First-principles data

Compound & Case & Method & H-Cl distance (bond that the reaction forms) [Å] & H-Cl Mayer bond order (bond that the reaction forms) \\
\hline
RhCl(PF3)2···H2O2 precursor complex on the gas-phase protolysis pathway to Rh(OOH)(PF3)2 + HCl & singlet & ωB97X-D3(BJ) & 2.14 & 0.12 \\